DFT results

compound & symmetry & system & functional & maximum dynamically screened moment of a d shell in the paramagnetic state [Bohr magnetons] & max. instantaneous d moment [Bohr magnetons] \\
\hline
LiCrSe2 & R-3m & (11-20) surface, 14.6 Å film & PBEsol+DMFT & 3.318 & 3.519 \\